Simulation summary

Formula, Space group, System, Method, Remark, Energy of formation [eV]
Y5Ga3, C2/m, "Va_{Y}[0] (site 3 of 4), Y-rich environment, 32 atoms per supercell", PBEsol, -, 2.90
Ga5N2As3, C2, "neutral Ga interstitial, 30-atom cell, from the pure elements", r2SCAN, -, 3.45
Ca3LaAl8, R3m, "Va_{Ca}[0] (next to 12 Al, 1 Ca and 3 La), pure-element reservoirs, 48-atom supercell", r2SCAN-L, doubtful: it includes the strain energy of another functional's geometry, 1.70
Nb6PtGe, Pm-3, "Va_{Pt}[0], pure-element reservoirs, 32-atom supercell", r2SCAN+SOC, -, 4.72
CsAgC2, P4_2/mmc, "O_{i}[0], pure-element reservoirs, 32-atom supercell", SevenNet-0 (machine-learned potential), -, -1.65
HfZr12Al3, P4/mmm, "Va_{Zr}[0] (site 5 of 5), pure-element reservoirs, 32-atom supercell", r2SCAN+SOC, -, 2.31
GaPO2S2, P1, "neutral Cu interstitial, 36-atom cell, from the pure elements", r2SCAN+rVV10, -, 2.23
V2SnO6, P-31m, "neutral V vacancy, 27-atom cell, from the pure elements", vdW-DF2, doubtful, 4.34
YInSe3, P3m1, "Va_{Se}[0] (next to 1 In), pure-element reservoirs, 35-atom supercell", SevenNet-0 (machine-learned potential), doubtful: it includes the strain energy of another functional's geometry, 1.72
MgZn2WO6, R3, "Va_{O}[0] (4-fold site), pure-element reservoirs, 40-atom supercell", r2SCAN, -, 5.00
Tl2CdGeSe4, I-42m, "neutral Ge-on-Se antisite, 32-atom cell, from the pure elements", r2SCAN, -, 2.94
MgPd2Zn, I4/mmm, "neutral Pd vacancy, 32-atom cell, from the pure elements", HSE06, doubtful: it includes the strain energy of another functional's geometry, 1.98
CrCo2GaC, P4/mmm, "Va_{C}[0], pure-element reservoirs, 30-atom supercell", PBEsol, -, 0.61
Pb4SnS5, C2/m, "S_{i}[0], pure-element reservoirs, 30-atom supercell", r2SCAN+rVV10, -, 1.16
YbMgGe, Pnma, "Va_{Yb}[0], pure-element reservoirs, 24-atom supercell", LAK, doubtful: it includes the strain energy of another functional's geometry, 2.88
ordered Ga2.5Al0.5N2P, P3, "Va_{P}[0] (next to 1 Al and 3 Ga), pure-element reservoirs, 36-atom supercell", PBEsol, -, 2.34
ScAl5N6, P-4m2, "neutral Sc vacancy, 48-atom cell, from the pure elements", rSCAN, doubtful: it includes the strain energy of another functional's geometry, 9.18
Ba3NiSb2O9, P-3m1, "neutral Ba vacancy (site 1 of 2), 30-atom cell, from the pure elements", WC, doubtful: it includes the strain energy of another functional's geometry, 9.02
TaW3S3Se5, Pm, "Se_{S}[0] (site 1 of 3), pure-element reservoirs, 24-atom supercell", rVV10, -, 0.66
Sr2Pd3InGe4, P-4m2, "Va_{Sr}[0], pure-element reservoirs, 30-atom supercell", SevenNet-l3i5 (machine-learned potential), -, 2.94
Zr5NbCN5, P4/mmm, "Va_{N}[0] (next to 1 Nb and 5 Zr), pure-element reservoirs, 48-atom supercell", SevenNet-0 (machine-learned potential), -, 2.97
HgZn2SSe2, I-4m2, "Hg_{Se}[0], pure-element reservoirs, 30-atom supercell", HSE06, doubtful: it includes the strain energy of another functional's geometry, 2.72
Ga6Al2N5P3, Cm, "Ga_{i}[0], pure-element reservoirs, 32-atom supercell", BEEF-vdW, doubtful: it includes the strain energy of another functional's geometry, 4.68
ordered PbSe0.375Te0.625, Pmm2, "Va_{Te}[0] (site 2 of 3), pure-element reservoirs, 32-atom supercell", PET-MAD-S 1.6 (machine-learned potential), -, 2.23